intermetallic TaNb₆Ir (Cmmm, No. 65); r2SCAN; real part of the dielectric constant at a wavelength of 633 nm: -10; imaginary dielectric function ε2(633 nm): 29
scandium rhodium silicide ScRh₄Si₂ (Pnma, No. 62); r2SCAN; first-neighbor distance r(Rh–Si): 2.30 Å; first-neighbor distance r(Sc–Rh): 2.66 Å
potassium osmium phosphide KOsP (P4/nmm, No. 129), Os-189 Moessbauer spectrometry; r2SCAN+rVV10; isomer shift δ at the Os site referred to the iridium-189 source: 0.45 mm/s
monazite-type strontium selenate; r2SCAN; n-type DOS effective mass: 0.55 m_e; conduction band effective density of states Nc at room temperature: 1e+19 cm⁻³; E_CB2 − E_CB1: 1.16 eV; effective mass (holes): 9.1 m_e; density of states effective mass of holes: 12 m_e; effective valence band density of states (300 K): 1e+21 cm⁻³
V2Re (I4/mmm); r2SCAN; average atomic basin volume of vanadium from Bader analysis: 10.6 Å³; average atomic basin volume of rhenium from Bader analysis: 19.4 Å³
intermetallic Y₃Cu (Pnma, No. 62); r2SCAN; mean Bader effective charge QB of Y: 0.85 e; mean Bader effective charge QB of Cu: -2.54 e
Ag3NbCl8 (C222); r2SCAN+rVV10; me*: 4.10 m_e
lanthanum tantalum nitride LaTa₂N₄ (Cmcm, No. 63); r2SCAN; N 2p electron count per atom (filled states): 4.1; centroid of the occupied N 2p PDOS (EF = 0): -4.39 eV
calcium bismuth sulfide Ca₂BiS (R3̄m, No. 166); r2SCAN+rVV10; formation enthalpy: -1.62 eV per atom
C₁₀H₉N (P2₁/c, No. 14); r2SCAN+rVV10; me*: 2.30 m_e
vanadium gold indium carbide V₄AuInC₂ (P6̄m2, No. 187); r2SCAN; interband ε2 at 3 eV: 13; interband ε2 at 5 eV: 13
perovskite-type TmRh₃B; r2SCAN; CIE 1976 lightness: 79; a* (CIELAB colour): 3; yellowness (b*): -7; CIELAB chroma C*: 8
KMgNpCl6 (P-31c); r2SCAN+rVV10; volume per atom: 29.3 A^3/atom
manganese rhodium arsenide MnRhAs₂ (Pmn2₁, No. 31); r2SCAN; Mn local moment: 3.55 μ_B
Sr3CuTa2O9 (C2/m); r2SCAN; first-neighbor distance r(Cu–O): 1.91 Å; first-neighbor distance r(Ta–O): 1.91 Å; first-neighbor distance r(Sr–O): 2.66 Å
Y4SnTe2S (Imma); r2SCAN+rVV10; real part of the dielectric constant at a wavelength of 633 nm: 3.9; imaginary dielectric function ε2(633 nm): 8.5